First-principles data

MS-B86bl run on Hf2Zr2C3 (space group P-1) finished: theoretical band gap = 0.0 eV
DFT-r2SCAN run on (1 0 0)-oriented BiCa2F surface (space group P2_1/c, No. 14), 8.8-Å-thick slab finished: theoretical band gap = 1.2 eV